{"formula": "hydroxylated (001) face of monoclinic-phase HfO2 bearing 7.6 bridging OH groups per square nanometer", "case": "surface Hf atom (bonded to 6 O, and to O of the adsorbate; 1.1 Å below the adsorbate-free surface's top heavy atom) beside the adsorbed product of the step O-Hf(NEtMe)3* + H2O → O-Hf(NEtMe)2(OH)* + HNEtMe (earlier: Hf(NEtMe)4 binds at O-H and loses NEtMe as HNEtMe), adsorbed at a surface density of 0.95 × 10¹⁴ per cm²", "xc": "PBEsol ΔSCF on r²SCAN+rVV10 geometries", "remark": "its lab check passed, but had no case like this; its calibration, in a metal, may not carry over; the product may have lower forms; less sure for a transition metal in a compound", "Hf 4f7/2 core-electron binding energy (CEBE) from the adsorbate-free substrate's vacuum level on a scale anchored to one measured line [eV]": 20.91}